At the rev-vdW-DF2//r2SCAN+rVV10 level, the etch step (*O)2SiF2 + F(g) → (*O)SiF3 + *O• (F• breaking the Si-O back bond, from the Si side) on amorphous SiO2 surface with an F coverage of 4.1 nm⁻² (initial Si site coordination: 2 F at 1.56/1.58 Å + 2 O at 1.60/1.61 Å, A_cell = 1.45 nm²) (remark: r2SCAN+rVV10 missed its lab check on barriers; one patch of a glass that a learned potential made; one site of one small amorphous model; semilocal DFT tends to lower or remove radicals' barriers; the surface is metastable, as it has a lower form) shows an Ea (relative to an intermediate) of 0.20 eV, a transition-state energy vs. reactants at infinite separation of -0.60 eV, a reverse reaction barrier with an intermediate as the initial state of 0.23 eV and a maximum energy climb along the reaction path, from any state to a later one of 0.20 eV.

At the rev-vdW-DF2//r2SCAN+rVV10 level, the etch step (*Ge)SiI3 → *GeI + SiI2(g) (SiI2 leaving) on H/Ge(111) at a coverage of one H on every top-layer Ge atom (computational cell spanning 1.25 nm² in the surface plane) (remark: r2SCAN+rVV10 missed its lab check on barriers) shows an Ea of 1.20 eV, a ΔE‡_rev (adsorbed products → TS) of 0.36 eV and an overall activation barrier including desorption (largest uphill energy difference from any state to a later one) of 1.55 eV.